At the r2SCAN level, cubic AlCuPtMg (space group F-43m, no. 216) (remark: metallic, and in good metals electrons carry most of the heat) shows an electronic thermal conductivity κe at 300 K estimated using the Wiedemann-Franz law of 110 W/m-K, a bulk/shear modulus ratio of 2.78, a vl of 4.77 km/s, a transverse speed of sound of 2.35 km/s, a vm of 2.64 km/s, a θ_Debye of 323 K and a minimum lattice thermal conductivity of 0.89 W/m-K.

At the r2SCAN level, tetragonal Al4ZnCu3La2 (space group P-4m2, no. 115) shows a ΔHf of -0.43 eV atom⁻¹.